Simulation summary

Calculations on CrV2O6 (space group P42/mnm) with r²SCAN yield a formation energy of -2.5 eV/atom.